* MnAl4As2P2Se (Imm2): HSE total magnetic moment per atom 0.00 Bohr magnetons per atom
* Ga4Ge3O12 (C2/m): HSE calculated smallest valence-to-conduction band separation at the same k-point 3.96 eV, calculated fundamental gap including spin–orbit effects 3.96 eV, mass density 5.89 g/cc, energy relative to competing phases 12 meV atom⁻¹
* Zr2Ge (I4/mmm): GGA-PBEsol mass density 7.27 g/cc, energy relative to competing phases 43 meV atom⁻¹, Fermi-level density of states 0.52 per eV per atom
* Rb11Ag3O5 (R-3m): r2SCAN+rVV10 atomic volume 25.1 Å3/atom
* LiTiAu6 (Fm-3m): r²SCAN atomic volume 17.0 Å3/atom
* CsKPdC2 (P41212), temperature: 300: Boltzmann equation in r2SCAN average lattice thermal conductivity at 300 K from the Boltzmann transport equation with r2SCAN 1.96 W m⁻¹ K⁻¹, r2SCAN BTE phonon thermal conductivity κ_ph in the direction of poorest heat conduction at 300 K 0.41 W m⁻¹ K⁻¹, κ_L anisotropy (max/min) at 300 K from the r²SCAN phonon BTE 6.68, mode-averaged phonon linewidth normalized by frequency at 300 K with the r2SCAN meta-GGA 5.0 %, r2SCAN coherence fraction κ_C/(κ_P + κ_C) at 300 K 29 %
* As2Te (P-3m1): rev-vdW-DF2 mass density 6.42 g/cc, energy relative to competing phases 99 meV atom⁻¹, Fermi-level density of states 0.50 per eV per atom
* Be2PtS3 (P-4m2), temperature: 300: r²SCAN c-axis lattice thermal conductivity at 300 K from the Boltzmann transport equation with r2SCAN 13.92 W m⁻¹ K⁻¹
* MgV3O6 (P1): r2SCAN+U with the gap of HSE06, with independent particles imaginary part of the film's refractive index at 248 nm 0.30, Re(ñ) of the film at 248 nm 2.28
* BiGeTe3 (R-3), (0001) surface: r2SCAN+rVV10 γ_surf 0.14 J/m²
* Li2Zr5N7 (C2/m): r²SCAN incompressibility 198 GPa
* CuZnAuSiTe4 (I-4): r²SCAN incompressibility 55 GPa
* Ag2ZnTiTe4 (I-42m): r²SCAN formation energy from the elements -0.39 eV/atom
* CsK8Br (P3m1), (10-13) surface: r2SCAN+rVV10 γ_surf 0.15 J/m²
* KBa3Bi4O12 (P-42m): r2SCAN+rVV10 mass density 7.71 g/cc, energy relative to competing phases 0 meV atom⁻¹, cohesive energy 4.50 eV/atom, Fermi-level density of states 0.12 per eV per atom
* RuPtAl2 (P21), (021) surface: r²SCAN γ_surf 2.06 J/m²